DFT results

compound  space group  functional  calculated density [g/cc]  average nearest-neighbor distance ⟨d_NN⟩ [Å]  length of lattice vector a [Å]  c [Å]  shortest interatomic distance involving Zn [Å]  expt.
ZnSe  P6_3/mmc  DFT (PBEsol)  6.493  2.643  3.748  6.068  2.643  ZnSe (stilleite, cubic, F-43m): density 5.263 g/cm³ (298 K, X-ray cell volume)